DFT results

| formula | space group | method | result |
|---|---|---|---|
| Ti2MoAl | P4/mmm, #123 | r2SCAN meta-GGA | titanium 3d occupation number per atom 2.9; occupied Ti 3d band centre relative to EF -1.55 eV; molybdenum 4d occupation number per atom 5.5; occupied Mo 4d band centre relative to EF -1.79 eV; aluminum 3p occupation number per atom 2.5; occupied Al 3p band centre relative to EF -2.50 eV |
| Ca2VPt7P3 | I-4m2, #119 | r2SCAN meta-GGA | vanadium 3d occupation number per atom 3.7; occupied V 3d band centre relative to EF -2.11 eV; platinum 5d occupation number per atom 8.9; occupied Pt 5d band centre relative to EF -4.02 eV; phosphorus 3p occupation number per atom 3.9; occupied P 3p band centre relative to EF -5.01 eV |
| TeClF3 | P4_1, #76 | r2SCAN+rVV10 | tellurium 5s occupation number per atom 1.6; VBM-referenced center of mass of the occupied Te 5s partial DOS -8.45 eV; tellurium 5p occupation number per atom 1.6; VBM-referenced center of mass of the occupied Te 5p partial DOS -4.64 eV; chlorine 3p occupation number per atom 5.3; VBM-referenced center of mass of the occupied Cl 3p partial DOS -1.60 eV |
| TlDyS2 | R-3m, #166 | r2SCAN+rVV10 | thallium 6s occupation number per atom 1.9; VBM-referenced center of mass of the occupied Tl 6s partial DOS -4.61 eV; thallium 6p occupation number per atom 0.9; dysprosium 5d occupation number per atom 1.8; sulfur 3p occupation number per atom 4.7; VBM-referenced center of mass of the occupied S 3p partial DOS -2.63 eV |
| Ca2Zn3Ge | Fmmm | r2SCAN meta-GGA | zinc 3d occupation number per atom 10; occupied Zn 3d band centre relative to EF -7.35 eV; germanium 4s occupation number per atom 1.8; occupied Ge 4s band centre relative to EF -8.37 eV; germanium 4p occupation number per atom 4.2; occupied Ge 4p band centre relative to EF -2.20 eV |
| BaPt2Sb2 | C2/m, #12 | r2SCAN meta-GGA | barium 5p occupation number per atom 6.0; occupied Ba 5p band centre relative to EF -13.54 eV; platinum 5d occupation number per atom 9.2; occupied Pt 5d band centre relative to EF -3.42 eV; antimony 5s occupation number per atom 1.7; occupied Sb 5s band centre relative to EF -9.78 eV |
| LaAu2Al4Si | P4/nmm, #129 | r2SCAN meta-GGA | aluminum 3p occupation number per atom 2.2; occupied Al 3p band centre relative to EF -4.05 eV; silicon 3p occupation number per atom 3.0; occupied Si 3p band centre relative to EF -3.50 eV |
| In4BiTe2 | I4_1/amd, #141 | r2SCAN+rVV10 | indium 5s occupation number per atom 1.5; occupied In 5s band centre relative to EF -4.46 eV; indium 5p occupation number per atom 1.5; bismuth 6s occupation number per atom 1.7; occupied Bi 6s band centre relative to EF -10.80 eV; bismuth 6p occupation number per atom 3.2 |
| Ta2NiRu | I4/mmm, #139 | r2SCAN meta-GGA | tantalum 5d occupation number per atom 4.0; occupied Ta 5d band centre relative to EF -2.77 eV; nickel 3d occupation number per atom 8.8; occupied Ni 3d band centre relative to EF -2.20 eV; ruthenium 4d occupation number per atom 7.3; occupied Ru 4d band centre relative to EF -3.11 eV |
| NiTi4(PO4)6 | R-3, #148 | r2SCAN+U | oxygen 2p occupation number per atom 5.0; VBM-referenced center of mass of the occupied O 2p partial DOS -3.04 eV |
| C16H14Br2N2 | P21/c | r2SCAN+rVV10 | bromine 4p occupation number per atom 5.0; VBM-referenced center of mass of the occupied Br 4p partial DOS -2.42 eV |
| Ca2Pd4AuSb3 | P-4m2, #115 | r2SCAN meta-GGA | antimony 5p occupation number per atom 3.8; occupied Sb 5p band centre relative to EF -3.41 eV |
| CeCoSi2 | Cmcm, #63 | r2SCAN meta-GGA | cerium 5d occupation number per atom 2.6; occupied Ce 5d band centre relative to EF -2.82 eV; cerium 4f occupation number per atom 1.0; occupied Ce 4f band centre relative to EF -0.69 eV; cobalt 3d occupation number per atom 8.0; occupied Co 3d band centre relative to EF -1.72 eV |
| Cs2NaIrH6 | P-3m1, #164 | r2SCAN meta-GGA | cesium 5p occupation number per atom 6.0; VBM-referenced center of mass of the occupied Cs 5p partial DOS -8.09 eV; iridium 5d occupation number per atom 8.2; VBM-referenced center of mass of the occupied Ir 5d partial DOS -1.03 eV; hydrogen 1s occupation number per atom 1.3; VBM-referenced center of mass of the occupied H 1s partial DOS -2.25 eV |
| AgBi3O6 | P2/m, #10 | r2SCAN meta-GGA | oxygen 2p occupation number per atom 5.0; VBM-referenced center of mass of the occupied O 2p partial DOS -2.72 eV |
| Ru4RhAl5 | P4/mmm | r2SCAN meta-GGA | ruthenium 4d occupation number per atom 7.6; occupied Ru 4d band centre relative to EF -2.13 eV; rhodium 4d occupation number per atom 8.5; occupied Rh 4d band centre relative to EF -2.87 eV; aluminum 3p occupation number per atom 2.0; occupied Al 3p band centre relative to EF -3.79 eV |
| MgHf2Rh3 | P4/mmm, #123 | r2SCAN meta-GGA | hafnium 5d occupation number per atom 2.9; occupied Hf 5d band centre relative to EF -3.47 eV; rhodium 4d occupation number per atom 8.4; occupied Rh 4d band centre relative to EF -3.24 eV |
| AgCuIn2Te4 | I-4, #82 | r2SCAN+rVV10 | silver 4d occupation number per atom 9.9; VBM-referenced center of mass of the occupied Ag 4d partial DOS -4.06 eV; copper 3d occupation number per atom 9.8; VBM-referenced center of mass of the occupied Cu 3d partial DOS -2.12 eV; indium 5s occupation number per atom 1.2; VBM-referenced center of mass of the occupied In 5s partial DOS -6.33 eV |
| BaZn2GaSi | I4mm, #107 | r2SCAN meta-GGA | barium 5p occupation number per atom 6.0; occupied Ba 5p band centre relative to EF -13.25 eV; zinc 3d occupation number per atom 10; occupied Zn 3d band centre relative to EF -7.38 eV; gallium 4s occupation number per atom 1.5; occupied Ga 4s band centre relative to EF -6.26 eV |
| Mn3CAs | Cmcm, #63 | r2SCAN meta-GGA | arsenic 4p occupation number per atom 4.0; occupied As 4p band centre relative to EF -4.55 eV |
| CsIO3 | R3m | r2SCAN meta-GGA | cesium 5p occupation number per atom 6.0; VBM-referenced center of mass of the occupied Cs 5p partial DOS -6.14 eV; iodine 5p occupation number per atom 2.3; VBM-referenced center of mass of the occupied I 5p partial DOS -4.78 eV; oxygen 2p occupation number per atom 5.0; VBM-referenced center of mass of the occupied O 2p partial DOS -1.97 eV |
| C12H14CdI2N2 | C2/c, #15 | r2SCAN+rVV10 | carbon 2p occupation number per atom 2.9; VBM-referenced center of mass of the occupied C 2p partial DOS -4.45 eV; iodine 5p occupation number per atom 5.6; VBM-referenced center of mass of the occupied I 5p partial DOS -0.94 eV |
| Ba2CoSi2O7 | C2/c | r2SCAN+U | barium 5p occupation number per atom 5.9; VBM-referenced center of mass of the occupied Ba 5p partial DOS -11.24 eV; cobalt 3d occupation number per atom 7.2; VBM-referenced center of mass of the occupied Co 3d partial DOS -2.49 eV; silicon 3p occupation number per atom 0.9; VBM-referenced center of mass of the occupied Si 3p partial DOS -4.79 eV |
| ScHfCr4 | F222 | r2SCAN meta-GGA | scandium 3d occupation number per atom 1.8; occupied Sc 3d band centre relative to EF -1.46 eV; hafnium 5d occupation number per atom 3.1; occupied Hf 5d band centre relative to EF -1.64 eV; chromium 3d occupation number per atom 5.0; occupied Cr 3d band centre relative to EF -1.94 eV |
| Mo3Ni | Cmmm, #65 | r2SCAN meta-GGA | molybdenum 4d occupation number per atom 5.2; occupied Mo 4d band centre relative to EF -3.00 eV; nickel 3d occupation number per atom 8.8; occupied Ni 3d band centre relative to EF -2.23 eV |
| Y4O4Te3 | Amm2, #38 | r2SCAN meta-GGA | tellurium 5p occupation number per atom 4.4; VBM-referenced center of mass of the occupied Te 5p partial DOS -3.29 eV |
| Na2AsS2 | C2/m, #12 | r2SCAN meta-GGA | arsenic 4s occupation number per atom 1.7; occupied As 4s band centre relative to EF -11.91 eV; arsenic 4p occupation number per atom 3.0; sulfur 3p occupation number per atom 4.9; occupied S 3p band centre relative to EF -3.62 eV |
| Cu2SiSe2S | Cmc2_1, #36 | r2SCAN meta-GGA | copper 3d occupation number per atom 9.8; VBM-referenced center of mass of the occupied Cu 3d partial DOS -2.07 eV; silicon 3p occupation number per atom 2.2; selenium 4p occupation number per atom 4.7; VBM-referenced center of mass of the occupied Se 4p partial DOS -3.89 eV; sulfur 3p occupation number per atom 4.6 |
| Sr2Pd3InGe4 | P-4m2, #115 | r2SCAN meta-GGA | germanium 4s occupation number per atom 1.5; occupied Ge 4s band centre relative to EF -8.52 eV; germanium 4p occupation number per atom 3.0; occupied Ge 4p band centre relative to EF -2.88 eV |
| Pd2PtAg | R-3m, #166 | r2SCAN meta-GGA | palladium 4d occupation number per atom 9.3; occupied Pd 4d band centre relative to EF -2.36 eV; platinum 5d occupation number per atom 8.9; occupied Pt 5d band centre relative to EF -3.06 eV; silver 4d occupation number per atom 9.8; occupied Ag 4d band centre relative to EF -4.41 eV |
| Ba2Zn3In4Ge | P-4m2, #115 | r2SCAN meta-GGA | indium 5p occupation number per atom 2.7; occupied In 5p band centre relative to EF -2.47 eV; germanium 4s occupation number per atom 1.5; occupied Ge 4s band centre relative to EF -8.29 eV; germanium 4p occupation number per atom 3.1; occupied Ge 4p band centre relative to EF -2.94 eV |
| La4Mg3 | I4/mmm, #139 | r2SCAN meta-GGA | lanthanum 5d occupation number per atom 2.5; occupied La 5d band centre relative to EF -0.90 eV; lanthanum 4f occupation number per atom 0.1; occupied La 4f band centre relative to EF -0.54 eV |